Calculated properties

Task: estimate the PBEsol on r²SCAN+rVV10 geometries result for a slab model of the orthorhombic Pca21 HfO$_{2}$ (011) surface (free-standing, 6 cation layers) (polar axis c, bare) (remark: not checked against measurements).
Answer: parent bulk phase energy with the monoclinic (P21/c) bulk set to zero 60.0 meV per cation

Q: What does HSE06 on r²SCAN+rVV10 geometries give for a free-standing (110) film of 4 cation layers cut from tetragonal (P42/nmc) Hf0.5Zr0.5O2 (indexed on a 3.6 × 3.6 × 5.2 Å cell, Hf and Zr in alternate planes, with 2 × (O replaced by 2 F) on each face per 26 Å² cell) (remark: not checked against measurements)?
A: The parent bulk phase energy with the monoclinic (P21/c) bulk set to zero is 124.8 meV per cation.